First-principles data

Task: estimate the PBE0-1/3 result for Y$_2$Cl$_2$I$_3$Br (space group P1, triclinic).
Answer: theoretical smallest direct gap 5.447 eV